DFT results

| formula | symmetry | theory | result |
|---|---|---|---|
| Au9Zn4 | I4/m | r2SCAN meta-GGA | colour CIELAB (L*) 86; colour CIELAB (a*) 3; colour CIELAB (b*) 8; colour CIELAB (C*) 8 |
| Ag1 Br4 Cs1 Tl2 | Cmcm, no. 63 | r2SCAN+rVV10 shifted to the HSE06 gap | onset of direct absorption at 1 per μm 3.38 eV; computed onset above band gap 0.08 eV; onset of direct absorption at 10 per μm 4.05 eV; direct absorption at 589 nm 0.00 per μm; efficiency of an ideal solar cell 0.5 μm thick by direct absorption 1.6 % |
| LaRhSi | Pnma | r2SCAN meta-GGA | interband ε2 (0.5 eV) 45; interband ε2 (0.75 eV) 41; interband ε2 (1 eV) 41; interband ε2 (1.25 eV) 26; interband ε2 (1.5 eV) 20; interband ε2 (2 eV) 16 |
| Mg11 Sr1 Zn1 | C2/m, no. 12 | r2SCAN meta-GGA | nearest neighbours (Mg–Zn) 2.87 Å; nearest neighbours (Mg–Mg) 2.90 Å; nearest neighbours (Sr–Mg) 3.66 Å |
| Al3 Nb1 Pd2 | P4/mmm, no. 123 | r2SCAN meta-GGA | electrons per atom (filled shells, Nb 4d) 4.4; band centre from the Fermi level (filled shells, Nb 4d) -2.19 eV; electrons per atom (filled shells, Pd 4d) 9.4; band centre from the Fermi level (filled shells, Pd 4d) -4.12 eV; electrons per atom (filled shells, Al 3p) 2.2; band centre from the Fermi level (filled shells, Al 3p) -3.94 eV |
| Au1 Fr1 Po1 | Pmma, no. 51 | r2SCAN+rVV10 shifted to the HSE06 gap | refractive index at 589 nm (along a) 3.82; refractive index at 589 nm (along b) 2.36; refractive index at 589 nm (along c) 3.57 |
| calcium tetraboride | P4/mbm, no. 127 | r2SCAN meta-GGA | volume 10.4 Å³/atom |
| C4H4CdN4O6 | P2_1/c, no. 14 | r2SCAN+rVV10 | mean Bader basin volume (Cd) 14.4 Å³; mean Bader basin volume (C) 9.3 Å³; mean Bader basin volume (O) 15.0 Å³; mean Bader basin volume (N) 9.5 Å³; mean Bader basin volume (H) 5.3 Å³ |
| Chevrel phase HoMo6S8 | - | r2SCAN meta-GGA | colour CIELAB (L*) 73; colour CIELAB (a*) -1; colour CIELAB (b*) 6; colour CIELAB (C*) 6 |
| V3Mn3Si2 | R32 | r2SCAN meta-GGA | plasma frequency 3.41 eV; rms Fermi velocity 2.86 ×10⁵ m/s; resistivity times mean free path 12.8 ×10⁻¹⁶ Ω m²; lowest plasma frequency 3.19 eV; highest plasma frequency 3.80 eV; resistivity times mean free path along best axis 10.1 ×10⁻¹⁶ Ω m² |
| Co7 Fe1 | Fmmm, no. 69 | r2SCAN meta-GGA | colour CIELAB (L*) 83; colour CIELAB (a*) -1; colour CIELAB (b*) 9; colour CIELAB (C*) 9 |
| Ag2Zn5Al | Pbam | r2SCAN meta-GGA | absorption of a small sphere in water (400 to 700 nm) 11 μm²/μm³; absorption of a small sphere in water (700 to 1350 nm) 1.4 μm²/μm³ |
| As2 Be1 Na2 Sn1 | P3m1, no. 156 | r2SCAN meta-GGA | volume 23.1 Å³/atom |
| PrPdP | P63/mmc | r2SCAN meta-GGA | absorption of a small sphere in water (400 to 700 nm) 15 μm²/μm³; absorption of a small sphere in water (700 to 1350 nm) 3.2 μm²/μm³ |
| Ba3SrF8 | I4/mmm | r2SCAN shifted to the HSE06 gap | onset of direct absorption at 1 per μm 8.84 eV; computed onset above band gap 0.17 eV; onset of direct absorption at 10 per μm 9.52 eV; direct absorption at 589 nm 0.00 per μm; efficiency of an ideal solar cell 0.5 μm thick by direct absorption 0.0 % |
| L12 MnNi3 | - | r2SCAN meta-GGA | energy of formation -0.20 eV/atom |
| Ce2 K5 Na1 O24 S6 | C2/m, no. 12 | r2SCAN+U | mean Bader basin volume (K) 19.4 Å³; mean Bader basin volume (Na) 8.2 Å³; mean Bader basin volume (Ce) 17.0 Å³; mean Bader basin volume (S) 3.5 Å³; mean Bader basin volume (O) 15.8 Å³ |
| Ga1 Mn3 Pd4 | I4/mmm, no. 139 | r2SCAN meta-GGA | quadrupole coupling size (Ga) 4.79 MHz; highest NQR line (Ga) 2.39 MHz |
| Ag1 N1 Ti1 Zr2 | P4/mmm, no. 123 | r2SCAN meta-GGA | nearest neighbours (Ti–N) 2.05 Å; nearest neighbours (Zr–N) 2.25 Å; nearest neighbours (Zr–Ag) 3.04 Å |
| O7 Te2 Zn2 | P1, no. 1 | r2SCAN meta-GGA | elastic constant (C24) 19.6 GPa; elastic constant (C25) -8.7 GPa; elastic constant (C26) -13.4 GPa; elastic constant (C34) 11.2 GPa; elastic constant (C35) -9.9 GPa; elastic constant (C36) -5.1 GPa |
| Ir1 Pd2 Sn3 Y3 | P-62m, no. 189 | r2SCAN meta-GGA | reflectance (450 nm) 42 %; reflectance (550 nm) 47 %; reflectance (633 nm) 46 %; reflectance (650 nm) 45 % |
| I1 In2 Li1 S3 | Cm, no. 8 | r2SCAN+rVV10 | volume 26.8 Å³/atom |
| Au3 La2 Rh2 | C2/m, no. 12 | r2SCAN meta-GGA | colour CIELAB (L*) 76; colour CIELAB (a*) -1; colour CIELAB (b*) -1; colour CIELAB (C*) 1 |
| Br6 In3 K2 Rb1 | C2/m, no. 12 | r2SCAN+rVV10 | mean Bader basin volume (Rb) 28.9 Å³; mean Bader basin volume (K) 21.9 Å³; mean Bader basin volume (In) 32.7 Å³; mean Bader basin volume (Br) 43.9 Å³ |
| Ir5 Mn1 Nb2 | Amm2, no. 38 | r2SCAN meta-GGA | field gradient Vzz (Mn) -1.63 ×10²¹ V/m²; field gradient's asymmetry (Mn) 0.02; quadrupole coupling size (Mn) 13.0 MHz; highest NQR line (Mn) 3.89 MHz |
| Ba1 O7 Si2 V1 | I4/m, no. 87 | r2SCAN+U | hole mass (in the ab plane) 8.5 m_e |
| Mg2Cd3TeS4 | I-4m2 | r2SCAN+rVV10 | electrons per atom (filled shells, S 3p) 5.3; band centre from the valence band top (filled shells, S 3p) -2.78 eV |
| Mn2 Se4 Ta1 | P-1, no. 2 | r2SCAN meta-GGA | plasma frequency 0.55 eV; rms Fermi velocity 2.05 ×10⁵ m/s; resistivity times mean free path 361 ×10⁻¹⁶ Ω m²; lowest plasma frequency 0.37 eV; highest plasma frequency 0.72 eV; resistivity times mean free path along best axis 255 ×10⁻¹⁶ Ω m² |
| Ga4 Rh5 W1 | P4/mmm, no. 123 | r2SCAN meta-GGA | plasma frequency 4.65 eV; rms Fermi velocity 5.46 ×10⁵ m/s; resistivity times mean free path 14.7 ×10⁻¹⁶ Ω m²; lowest plasma frequency 4.31 eV; highest plasma frequency 4.81 eV; resistivity times mean free path along best axis 14.0 ×10⁻¹⁶ Ω m² |
| Al1 Ir1 Rh1 Y2 | Imm2, no. 44 | r2SCAN meta-GGA | field gradient Vzz (Y) -5.97 ×10²¹ V/m²; field gradient's asymmetry (Y) 0.36; field gradient Vzz (Rh) -16.8 ×10²¹ V/m²; field gradient's asymmetry (Rh) 0.62; field gradient Vzz (Al) 4.56 ×10²¹ V/m²; field gradient's asymmetry (Al) 0.54 |
| Al1 Br6 Cu2 | C2/m, no. 12 | r2SCAN+U+rVV10 | mean Bader charge (Cu) 0.66 e; mean Bader charge (Al) 2.35 e; mean Bader charge (Br) -0.61 e |
| C1 Mo2 Si2 Y2 | C2/m, no. 12 | r2SCAN meta-GGA | absorption of a small sphere in water (400 to 700 nm) 14 μm²/μm³; absorption of a small sphere in water (700 to 1350 nm) 5.0 μm²/μm³ |